{"compound": "HfTiSi4", "space_group": "F222", "method": "r2SCAN", "length of lattice vector a [Å]": 4.912, "cell length b [Å]": 8.422, "lattice constant c [Å]": 8.727, "volumetric mass density [g/cm3]": 6.232, "nearest-neighbor distance averaged over all atoms [Å]": 2.583, "min. Si–1NN distance [Å]": 2.563}
{"compound": "rhombohedral Ni₂RuSi₄", "space_group": "R3̄m", "method": "r2SCAN", "length of lattice vector a [Å]": 3.579, "lattice constant c [Å]": 25.19, "volumetric mass density [g/cm3]": 5.898, "nearest-neighbor distance averaged over all atoms [Å]": 2.329}